At the r2SCAN+rVV10//rev-vdW-DF2 level, the reaction Ru(hfac)2(CO)2(g) + 4 N2H4(g) → Ru(s) + 6 HCN(g) + 6 CO(g) + N2(g) + 12 HF(g) (hfac: hexafluoroacetylacetonate) (remark: this method missed its lab check, putting depositions too far uphill) shows an electronic energy change of the reaction, ΔE of 8.70 eV, a free energy of reaction, ΔGr, at 200 °C and a partial pressure of 1 bar for each gas of -7.95 eV, a free energy of reaction, ΔGr, at 300 °C and a partial pressure of 1 bar for each gas of -11.06 eV and a free energy of reaction, ΔGr, at 400 °C and a partial pressure of 1 bar for each gas of -14.16 eV.
According to harmonic transition-state theory on RPBE//rev-vdW-DF2, the reaction Ni(CO)4* → Ni(CO)3* + CO* on Ni-terminated δ-Ni2Si(100) (axes b < a < c) precovered with 5.7 CH3 per nm² (in-plane cell area 1.05 nm²) (remark: the layer rearranges into a higher form than its reference, and a lower one may exist; it may split as it lands; the saddle is mainly another motion than the bond's breaking; may be too fast, as any rise to the separated fragments isn't counted; the reactant is unbound in this method, so this means little) has a log10 k_fwd (s⁻¹) at 200 °C of 7.4, a log10 k_fwd (s⁻¹) at 300 °C of 8.2 and a log10 k_fwd (s⁻¹) at 400 °C of 8.8.
At the harmonic transition-state theory on RPBE//rev-vdW-DF2 level, the surface reaction CH3CH2CH2CH_ads → CH3CH2CH2C_ads + H_ads on CoSi2(110), Co/Si termination shows a log10 k_fwd (s⁻¹) at 200 °C of 0.3, a log10 k_fwd (s⁻¹) at 300 °C of 2.6, a log10 k_fwd (s⁻¹) at 400 °C of 4.2 and a log10 of the reverse reaction rate per site in s⁻¹ at unit coverages and 300 °C of 4.0.
At the r2SCAN level, ZnO:Ce (P6_3mc, N_Ce = 8.8×10²⁰ cm⁻³, substitutional on 2.08% of the Zn sublattice) (q = 0 dopants in a periodic supercell, undoped-host r2SCAN lattice parameters, site symmetry Cs, scalar-relativistic) (remark: not checked against measurements; another form is close in energy, and other methods may prefer it; the relaxation didn't fully converge) shows a ΔE_VBM (doped minus undoped, host cores aligned) of -0.008 eV, a fraction of spectral weight preserved at the valence band edge of 92 %, a Ce character at the top of the valence band of 0.1 %, a VBM exchange splitting ΔEex (minority − majority) of 0.000 eV, a CBM shift upon doping, with host-core alignment of 0.035 eV and a remaining spectral weight at the bottom of the conduction band of 95 %.
According to PBEsol on r2SCAN geometries, Sb on Ir's site in IrSi [Pnma] (remark: not checked against measurements) has a Sb impurity formation energy, referenced to bulk Sb and bulk Ir of 3.17 eV.
At the PBEsol level, the band of the bend of OH bonded to two Hf (the 3rd highest in wavenumber of 4 such; one mode per cell) at the reacting site before the step O-H* + HfCl4 → O-HfCl3* + HCl on OH-terminated amorphous HfO2 (6.7 OH nm⁻²) (in-plane cell area of 1.2 nm²) (remark: such values missed their lab check in r2SCAN+rVV10; one small patch, and a learned potential made the glass) shows a band position (harmonic approximation) of 745 cm-1.
At the r2SCAN+rVV10//rev-vdW-DF2 level, the reaction Ru(chd)(CO)3* → Ru(cyclo[CH2CHCHCHCHCH])(CO)3* + H* on Al-terminated RuAl(100) precovered with 6.2 CH3 per nm² (1.61 nm² cell, chd: 1,3-cyclohexadiene) (remark: the same calculation in rev-vdW-DF2 missed its lab check on clean surfaces' barriers; the barrier may be too high, as the path starts above the reactants' lowest state; it binds differently on the clean surface) shows a ΔΔE_TS (covered − clean, each vs. gas phase) of 1.90 eV.
At the PW6B95-D3(BJ)//ωB97X-D3(BJ) level, the vapor-phase oxidative addition (OA) step IrH(CO)3 + HI → IrH2I(CO)3 (remark: the same calculation in ωB97M-V missed its lab check on transition metals' reaction enthalpies; the path may end in a higher isomer of the product) shows a reaction enthalpy ΔHr (298 K) of -122.9 kJ mol⁻¹.
According to rev-vdW-DF2, the band of the Si-O stretch of OH bonded to Si (mixed with the motion of the slab's own bonds; bend of OH bonded to Ge; 6 modes per cell) at the reacting site before the step Ge-O-H* + HfCl4 → Ge-O-HfCl3* + HCl (earlier: GeCl4 binds at O-H and loses Cl as HCl, then H2O replaces the grafted group's Cl with OH, releasing HCl (three times)) on OH-terminated α-cristobalite SiO2(101) with 4.9 single Si-OH groups per nm² (in-plane cell area of 1.6 nm²) (remark: such values missed their lab check in r2SCAN+rVV10) has an intensity-weighted band center in the harmonic approximation of 896 cm-1.
According to PBEsol on HSE06 geometries, vanadium (V, which isn't a vacancy) on Si's site next to a vacancy of C in 4H-SiC [P63mc] (4H polytype, charge +1, spin 1, on the hexagonal site of C and the hexagonal site of Si, about C3v symmetry, nucleus: Si with 4 C at 1.86 to 1.90 Å, 3.09 Å from the atom with the most spin, mean of 6 alike) (remark: the isotropic part lacks core polarization) has a ²⁹Si isotropic hyperfine coupling constant of -13.2 MHz and a b(²⁹Si) (A∥ = a + 2b) of -0.62 MHz.
According to r2SCAN molecular dynamics, the recoil ejection of Mo from the surface of initially bare Mo(110), then modified (added F: 1.2 per nm²) (kick along the outward normal to the Mo atom, which has 10 Mo-Mo and 1 Mo-F bonds to the surface and lies 1.48 Å below the highest atom, 0.84 nm² cell at 0 K, one trajectory after a recoil of 8.21 eV) has a kinetic energy of the molybdenum atom's motion normal to the surface at 14.31 fs into the trajectory of 7.11 eV, a kinetic energy of the molybdenum atom's motion normal to the surface at 26.78 fs into the trajectory of 5.62 eV, a kinetic energy of the molybdenum atom's motion normal to the surface at 43.57 fs into the trajectory of 4.41 eV, a kinetic energy of the molybdenum atom's motion normal to the surface at 62.48 fs into the trajectory of 3.32 eV, a kinetic energy of the molybdenum atom's motion normal to the surface at 82.1 fs into the trajectory of 2.40 eV and a kinetic energy of the molybdenum atom's motion normal to the surface at 108.25 fs into the trajectory of 1.58 eV.
At the r2SCAN + T-matrix and Boltzmann transport level, Fe on Sn's site in rutile SnO2 [P42/mnm] (charge -1, 5 unpaired electrons, no free-carrier scattering, 1e20 defects/cm³) (remark: this method missed its lab check on dopants that give free carriers; the defect's scattering is probably a little low; leaves out scattering by the defect's spin or reorientation) shows an average rate of phonon scattering by defects at 1.5 THz of 0.37 ns⁻¹, an average rate of phonon scattering by defects at 2 THz of 1.1 ns⁻¹, an average rate of phonon scattering by defects at 3 THz of 7.3 ns⁻¹, an average rate of phonon scattering by defects at 4 THz of 25 ns⁻¹, an average rate of phonon scattering by defects at 6 THz of 16 ns⁻¹ and an average rate of phonon scattering by defects at 8 THz of 20 ns⁻¹.
According to LAK on r2SCAN geometries, a Zn atom (bonded to 4 O at 2.00 to 2.19 Å) in amorphous oxide with a metal composition of In:Ga:Zn = 1:3:6 (no defects, quench #5) (remark: such values missed their lab check; a learned potential made the glass) has a nuclear quadrupole coupling constant C_Q of ⁶⁷Zn of 19.6 MHz.
At the r2SCAN+rVV10 level, the etch step F(g) → F (on the site's own Si), with none of the surface's bonds parted (the first reaction of F• near the Si-Si back bond of (*Si)3SiBr) on Si(111) whose top-layer Si atoms each carry one Br (surface area of 1.15 nm² per cell) (remark: its electronic state is in doubt) shows a Si-F distance of the newly formed bond in the product of 1.66 angstrom.
According to HSE06, an added Mg atom (bonded to 4 O at 1.93 to 2.02 Å; 4.1 Å into the amorphous InGaZnO4 from the interface) at Mg on Ga's site with added H (charge 0; 3.3 Å into the amorphous InGaZnO4 from the interface) in a stack of a-SiO2-coated a-InGaZnO4 (model structure 2) (remark: one small model of the interface) has a ground-state IAO charge of Mg of 1.66 e.
According to harmonic transition-state theory on RPBE//rev-vdW-DF2, the reaction AlH(CH3)2* → AlH(CH3)* + CH3* on Al/Ir-terminated IrAl(110) precovered with 9.8 F per nm² (1.02 nm² cell) (remark: the surface itself rearranges; the layer rearranges into a higher form than its reference, and a lower one may exist; an adsorbed state may be short-lived; the layer has a lower arrangement that the search missed; the saddle has no imaginary mode on a rigid slab; the search may have missed a lower arrangement of the layer; may include a further rebuilding of the surface) has a log10 of the reverse reaction rate per site in s⁻¹ at unit coverages and 300 °C of 5.0.